crystal  case  method  remark  closest bonding distance of adsorbate C to surface Ir [Å]  closest bonding distance of adsorbate N to surface Ir [Å]  closest bonding distance of adsorbate C to surface O [Å]  largest C-C bond length change, adsorbed minus free molecule [Å]  largest-magnitude change in C-N bond length on adsorption (signed) [Å]  largest-magnitude change in C-H bond length on adsorption (signed) [Å]
aniline adsorbed on Ir(111), with a quarter layer of O in fcc hollows (2×2)  coverage 0.98 per nm², intact  r²SCAN+rVV10  a bond of the surface opens  2.13  2.14  1.39  0.129  0.046  0.022